Calculated properties

HSE06 hybrid DFT gives the high-pressure UO3(100) surface (5.2 Å thick) an ionisation energy of 8.70 eV.